First-principles data

DFT-HSE06 gives the Nb<sub>Ga</sub> defect in wurtzite GaN (#186) (charge 0, spin 1, about C3v symmetry, nucleus: Ga with 4 N at 1.94 to 1.97 Å, 3.09 Å from the atom with the most spin, mean of 3 alike) (remark: the isotropic part lacks core polarization) a principal ⁶⁹Ga hyperfine value (smallest in size) of 55.3 MHz, a principal ⁶⁹Ga hyperfine value (middle in size) of 55.9 MHz and a principal ⁶⁹Ga hyperfine value (largest in size) of 60.3 MHz.